We ran a mean-field microkinetic model on optB88-vdW//rev-vdW-DF2 (worse than guessing on published processes) on the thermal ALD cycle Mo(C6H6)2 → purge → SiH3CH3 → purge for Mo5Si3 on the Si-terminated (110) surface of Mo5Si3 (doses: 10 Pa for 2 s then 100 Pa for 10 s, with 5 s purges) (remark: this model missed its lab check; the model has no sink for the precursor's carbon, so any that stays limits growth; no growth of Mo5Si3, with solid C favoured; that may be false, as this functional puts deposition too far uphill) and found that its net GPC (Mo, 300 °C) is 0.00 atoms/nm² and its net GPC (Si, 300 °C) is 0.00 atoms/nm².
We ran HSE06 on zirconium-site lanthanum in zircon-type ZrSiO4 (charge +1, spin 1, about C1 symmetry, nucleus: O with 1 Si at 1.66 Å and 2 Zr at 2.20 to 2.30 Å, 2.26 Å from the atom with the most spin) (remark: the defect's images may have set the spin's place) and found that its ¹⁷O Fermi contact term is -27.0 MHz, its anisotropic part b of the ¹⁷O hyperfine interaction (A∥ = a_iso + 2b) is -28.7 MHz, its Voronoi spin population of the atom is 0.344 electrons, its s contribution to the site's PAW-sphere spin magnetisation is 0.009 electrons and its p-projected spin magnetization within the atom's PAW sphere is 0.298 electrons.
We ran PW6B95-D3(BJ)//ωB97X-D3(BJ) on the gas-phase oxidative addition Ir(C2H4)(acac) + SiH2Cl2 → Ir(SiH2Cl)(C2H4)(acac)Cl (acac: acetylacetonate) (remark: the same calculation in ωB97M-V missed its lab check on transition metals' reaction enthalpies) and found that its enthalpy of reaction at 298 K is -188.8 kJ/mol.
When an O vacancy near the interface of amorphous HfO2 on amorphous In2O3 (4.1 Å into the amorphous HfO2 from interface 1, at a site bonded to 4 Hf) is calculated with HSE06 (remark: one site in one model; shallow levels aren't counted; the defect moves or rebonds away from this site; a lower structure may be missing), the most stable charge state over the full E_F range of the a-In2O3 bandgap is 2 e.
When Al(Me-AMD)I2 adsorbed on Al/Sc-terminated Al3Sc(111) (Me-amd: N,N'-dimethylacetamidinate) is calculated with r2SCAN+rVV10//rev-vdW-DF2 (remark: the same calculation in rev-vdW-DF2 missed its lab check on binding energies; an adsorbate has partly split; some starts fell apart, so it may be short-lived), the harmonic-oscillator adsorption free energy at 10 Pa, 300 °C is -0.24 eV and the harmonic-oscillator adsorption free energy at 10 Pa, 400 °C is 0.06 eV.
We ran LC-ωPBE-D3(BJ)/SMD//B3LYP-D4 with no outer waters on the aqueous conversion of [Ru(C2H3O2)(OH)3(H2O)2] (octahedral, triplet, ligand bound by 1 carboxyl O) to [Ru(C2H3O2)(OH)3(H2O)2] (octahedral, singlet, ligand bound by 1 carboxyl O) (ligand, in any protonation state: acetate) (remark: not checked against measurements) and found that its ΔG° at 25 °C is 27.2 kJ/mol.
We ran RPBE//rev-vdW-DF2 on the reaction 2 Ni(PF3)4(g) + 27 [Al(CH3)2Cl]2(g) + 57/2 H2(g) → Ni2Al3(s) + 24 Al(CH3)2F(g) + 27 Al(CH3)Cl2(g) + 33 CH4(g) + 8 PH3(g) (remark: this method missed its lab check, putting depositions too far uphill) and found that its reaction energy (electronic) is -17.70 eV, its ΔG_rxn (200 °C, each gas at 1 bar) is -45.49 eV, its ΔG_rxn (300 °C, each gas at 1 bar) is -51.39 eV and its ΔG_rxn (400 °C, each gas at 1 bar) is -57.10 eV.
When NbCl5* dissociation to NbCl4* + Cl* on the (10-12) face of Si-terminated NbSi2 carrying 3.3 N(CH3)2 per nm² (1.53 nm² cell) is calculated with RPBE//rev-vdW-DF2 (remark: the saddle has no imaginary mode on a rigid slab; the surface itself rearranges; the layer rearranges into a higher form than its reference, and a lower one may exist; the search may have missed a lower arrangement of the layer), the apparent activation energy relative to the gas-phase reactant is 1.36 eV and the ΔE_TS relative to the clean surface (gas-phase reference for both) is 1.89 eV.
We ran r2SCAN+rVV10//rev-vdW-DF2 on decomposition of adsorbed IrCl(CO)3 to adsorbed IrCl(CO)2 and adsorbed CO on Ir(111) with 11.6 preadsorbed Al atoms per nm² (1.03 nm² cell) (remark: the same calculation in rev-vdW-DF2 missed its lab check on clean surfaces' barriers; the surface itself rearranges; an adsorbed state may be short-lived; it may split as it lands; the search may have missed a lower arrangement of the layer; the path may rise further; only an estimate, as no saddle converged; further bonds break past the saddle) and found that its activation barrier relative to the adsorbed reactant is 2.25 eV.
When gallium-site manganese in wurtzite GaN (#186) (charge +1, spin 3/2, about Cs symmetry, nucleus: Ga with 4 N at 1.93 to 2.00 Å, 3.16 Å from the atom with the most spin, mean of 2 alike) is calculated with HSE06 (remark: the isotropic part lacks core polarization), the smallest-magnitude principal value of the ⁶⁹Ga hyperfine tensor is 12.8 MHz, the intermediate-magnitude principal value of the ⁶⁹Ga hyperfine tensor is 13.2 MHz and the ⁶⁹Ga A-tensor eigenvalue of largest magnitude is 15.2 MHz.
We ran HSE06-D3(BJ)//r2SCAN+rVV10 with a ωB97M-V cluster correction on the reaction O-H* + Al(acac)3 → O-Al(acac)2* + Hacac (first ligand exchange) on hydroxylated α-cristobalite SiO2(101) (single silanols, 4.9 OH/nm²) (1.63 nm² cell) (remark: not checked against measurements) and found that its E(pre-reaction complex) − E(surface) − E(gas-phase reactant) is -1.53 eV, its ΔE from infinitely separated reactants to infinitely separated products is -0.69 eV, its ΔE (separated reactants → adsorbed products, before desorption) is -1.45 eV and its energy required to desorb the gaseous product is 0.76 eV.
We ran r2SCAN on an O atom (neighbours Ga at 1.86 Å (which has 4 O), Zn at 1.92 Å (4 O), Zn at 2.05 Å (5 O); 2.64 Å from the defect) at an O vacancy with one H 2.7 Å away (charge -1; as H on metal; the missing O was bonded to 1 In, 1 Ga and 1 Zn; the metals nearest to the vacant site are Zn at 1.8 Å, In at 1.8 Å, In at 2.8 Å, In at 2.9 Å and Ga at 3.1 Å) in amorphous In-Ga-Zn-O (In:Ga:Zn = 4:2:3) (remark: such values missed their lab check; a learned potential made the glass; metals trap two of the electrons, and in HSE06 such forms are almost never as stable as charge +1; the sign means little, as η is near 1) and found that its C_Q (e²qQ/h) of ¹⁷O is 5.37 MHz and its η_Q is 0.89.
When N2H4* → NH2NH* + H* on Ru(0001) precovered with 2.0 tmm nm⁻² (1.02 nm² cell, tmm: trimethylenemethane) is calculated with harmonic transition-state theory on RPBE//rev-vdW-DF2 (remark: any barrier to entering the layer is left out), the common logarithm of the reaction probability per surface collision from the gas phase at 300 °C, layer blocking not included is -7.9.
We ran LAK on r2SCAN geometries on an H atom (neighbours Ga at 1.69 Å (which has 4 O), Zn at 2.02 Å (3 O), Ga at 2.10 Å (4 O); nearest O at 2.43 and 2.45 Å) at an O vacancy with one H 2.0 Å away (charge -1; as H on metal; the missing O was bonded to 2 Ga and 2 Zn; the metals nearest to the vacant site are Ga at 1.5 Å, Zn at 1.6 Å, Ga at 2.0 Å, Zn at 2.7 Å and Zn at 2.8 Å) in a-GaZnO (Ga:Zn = 2:1) (remark: such values missed their lab check, which had only other elements; a learned potential made the glass; metals trap two of the electrons) and found that its ²H quadrupole coupling C_Q (eQV_zz/h) is 0.040 MHz and its η_Q is 0.36.
We ran r2SCAN on an O atom (neighbours Ga at 1.83 Å (which has 3 O), Ga at 1.95 Å (5 O), In at 2.23 Å (6 O); 2.86 Å from the defect) at an O vacancy (charge +1; the missing O was bonded to 2 In and 1 Ga; nearest metals Ga at 1.8 Å, In at 2.1 Å, In at 2.3 Å, In at 3.2 Å and Ga at 3.3 Å) in amorphous In-Ga oxide (In:Ga = 2:1) (remark: not checked against measurements; a learned potential made the glass; the structure isn't a minimum in HSE06; it may ionize in a larger cell; this form is never the stable one in HSE06) and found that its ¹⁷O isotropic hfcc is -63.6 MHz, its principal value of A(¹⁷O) with the smallest magnitude is -53.0 MHz, its ¹⁷O hyperfine principal value (intermediate in magnitude) is -53.3 MHz and its principal ¹⁷O hyperfine coupling constant of largest magnitude is -84.4 MHz.
We ran ωB97M-V without VV10//ωB97X-D3(BJ) on gaseous Mo(acac)3 (name: tris(acetylacetonato)molybdenum) (remark: not checked against measurements) and found that its isotropic static electronic polarizability is 38.0 Å^3.
We ran r2SCAN+rVV10 on a 2-atom W cluster on bare hexagonal La2O3(0001) (unreacted with the surface) (remark: this method missed its lab check) and found that its heaped or upright form energy, taken relative to the flat-lying form is 1.93 eV.
When interstitial H close to the a-Al2O3/(-201)-oriented β-Ga2O3 interface (5.0 Å into the β-Ga2O3 from interface 2, bonded to 1 O at charge +1, bonded to 2 Ga at charge -1) is calculated with TASK (remark: one site in one model; the same calculation in HSE06 missed its lab check), the Fermi-level position of the +1/-1 charge-state crossover above the β-Ga2O3 VBM is 3.71 eV.
We ran r2SCAN+rVV10 on germanium-site iridium in triclinic ordered GeSe0.25S0.75 (#2) (an ordered alloy, on the 2i site with 2 S + 1 Se neighbours at a mean 2.48 Å) and found that its nearest-neighbour distance d_NN of Ir (neighbour: S), charge -2 is 2.32 Å, its iridium displacement from the lattice site in the -2 charge state is 0.91 Å, its nearest-neighbour distance d_NN of Ir (neighbour: S), charge -3 is 2.33 Å and its iridium displacement from the lattice site in the -3 charge state is 0.93 Å.
When the reaction Ni(NH2)2* → Ni vacancy + Ni(NH2)2(g) at a top Ni atom (originally bonded to 5 Cl) on NiCl2 (10-14) (1.44 nm² cell) is calculated with r2SCAN+rVV10 (remark: not checked against measurements; another spin state is close in energy), the energy cost of releasing the etch product from the surface into the gas phase is 3.93 eV.
We ran HSE06//r2SCAN+rVV10 on the reaction HBr(g) → HBr(surface, split or whole) on initially bare monoclinic WO3 (001) surface at a HBr coverage of 2.8 nm⁻² (1.08 nm² cell) (remark: not checked against measurements) and found that its coverage-averaged reaction energy, 0 → this coverage is -0.49 eV and its average reaction energy from 1.8 per nm² to this coverage is -0.53 eV.
When perovskite BaZrO3 with 1 Ga_Zr and 1 Ta_Zr substitutions in 8 formula units (lowest arrangement found, stress-free, space group P4/m) is calculated with HSE06 on r2SCAN+rVV10 geometries (remark: not checked against measurements; its symmetry isn't settled), the calculated bandgap is 4.38 eV.
When the reaction Al-O + H2 → Al-H + H-O of one molecule with one Al-O bond in amorphous Zr2Al2O7 (at one 1.83 Å bond picked as typical, with the attacked Al bonded to 5 O, and the leaving O to 2 Al and 1 Zr at angles of 105° and 152° to the bond) is calculated with r2SCAN+rVV10 (remark: not checked against measurements; a learned potential made the glass; the search is unsure in glasses with a metal), the ΔE(free molecule + empty glass → pre-reaction complex) is 0.59 eV.
We ran LAK on r2SCAN geometries on β-Ga2O3:Y (C2/m, [Y] = 6.3×10²⁰ cm⁻³, on 1.67% of Ga sites) (periodic array of neutral dopants, site beside 6 O, at the undoped r2SCAN lattice, no spin-orbit coupling) (remark: not checked against measurements) and found that its host-band free-carrier density normalised to the dopant density is 0.00.
When Ti substituting for Si, plus added H, near the interface of the HfO2/SiO2 stack on Si0.75Ge0.25(001) strained to Si (3.2 Å into the Si0.75Ge0.25 from interface 1, the upper (001) face of Si0.75Ge0.25 against SiO2) is calculated with HSE06 (remark: one site in one model; shallow levels aren't counted; the passivant doesn't stay bonded at the defect; includes a wider rearrangement of the stack), the thermodynamically stable charge state for E_F at the Si0.75Ge0.25 valence band maximum is 1 e and the favored charge state under n-type-limit conditions, E_F = E_C of Si0.75Ge0.25 is -1 e.
We ran HSE06 at r2SCAN's lattice on silicon-site boron complexed with carbon-site boron in 3C-SiC (3C polytype, charge -1, C3v symmetry, local vibrational mode: the 2nd highest of 2, 2-fold degenerate, in a phonon gap) (remark: its lab check passed, but had no case like this) and found that its harmonic wavenumber ν̃ is 731 cm-1.
We ran HSE06 ΔSCF on r2SCAN+rVV10 geometries on a C atom (bonded to 3 H and C) of intact adsorbed EtOH on AlN(0001), with three F for every four top Al atoms (coverage 1.00 per nm²) (remark: its lab check passed, but had no case like this; the slab has an unscreened polarization field; the slab's own field lowers the top's lines by roughly 0.55 eV against the substrate's; a bond of the surface opens) and found that its C 1s core ionization energy (relative to the vacuum level of the surface with no adsorbate, calibrated using one experimental peak) is 290.74 eV.
When aqueous Si–N hydrolysis of the Si(OH)3-NHSi(NH2)3 cluster model of SiN_x with water as the attacking species (3 further explicit waters, in pure water, associative path) is calculated with PBE0-D3(BJ)/SMD//B3LYP-D4 (remark: this method missed its lab check; the change with temperature is unreliable; ωB97M-V's Si-N barriers are far below those from measured etch rates), the base-10 logarithm of the per-bond Eyring rate (s⁻¹) in neat water at 80 °C is 1.0 and the base-10 logarithm of the per-bond Eyring rate (s⁻¹) in neat water at 160 °C is 1.6.
When the reaction Zr* + 4 F* + 4 iPrOH(g) → Zr(OiPr)4(g) + 4 HF(g) at the added Zr atom (originally bonded to 6 F) on β-ZrF4(100) with one added ZrF4 unit (1.54 nm² cell) is calculated with ωB97M-V//r2SCAN+rVV10 (remark: r2SCAN+rVV10 missed its lab check on which materials etch), the net reaction energy per atom removed is 3.75 eV.
When interstitial W at the perfect screw dislocation in cubic Si (#227) (Burgers vector 1/2⟨110⟩, line along ⟨110⟩, core structure: glide set, reconstructed with a double period, one defect per 15.4 Å of line) is calculated with r2SCAN, the nearest-neighbor distance of W in bulk, q = 0 is 2.44 Å, the Löwdin partial charge of W in the bulk for the 0 charge state is 0.04 e and the V_rel in bulk (charge state 0) is 2.5 Å^3.
We ran r2SCAN on hafnium-site tungsten complexed with hafnium-site magnesium in baddeleyite-type HfO2 (in its lowest form at each charge) (remark: not checked against measurements) and found that its minimum principal component of the elastic dipole tensor for q = 0 (positive = expansive) is -11.1 eV, its middle principal value of the elastic dipole tensor P_ij at q = 0 (positive = expands the crystal) is -7.2 eV and its maximum eigenvalue of the elastic dipole tensor P_ij for q = 0 (positive = expansive) is -6.0 eV.
When BP (F-43m) (in shear on (111) along [-1-12], other stresses relaxed) is calculated with RPBE (remark: the same calculation in r2SCAN missed its lab check), the theoretical shear strength at the first true-stress peak is 36.1 GPa.